When the 99Ru Mössbauer spectrum of Sc3Ru3Ge2P [P-62m] is calculated with r2SCAN meta-GGA, the Ru isomer shift relative to Ru metal is -0.40 mm/s, the Ru quadrupole coupling constant is 0.55 mm/s, the Ru-site Vzz is 7.16 ×10²¹ V/m² and the ηQ(Ru) is 0.46.
When Bi2CmO4Br [P4/mmm] is calculated with r2SCAN shifted to the HSE06 gap, the index of refraction at 589 nm for light polarized perpendicular to the c-axis is 2.38 and the refractive index nc at 589 nm is 2.28.
We ran r2SCAN meta-GGA on La2ThPN5 [I4/mcm] and found that its ab-plane hole mass is 0.61 m0 and its hole eff. mass (c direction) is 9.6 m0.
When 6H-perovskite ZnBa₃Sb₂O₉ is calculated with r2SCAN meta-GGA, the r2SCAN band gap before spin-orbit correction is 3.08 eV.